When gold(111) (Fm-3m) grown on boron(10-11) (R-3m) is calculated with r2SCAN+rVV10, the minimum atom–atom distance between film and substrate is 2.12 Å and the dipole-induced potential shift at the interface is 0.365 eV.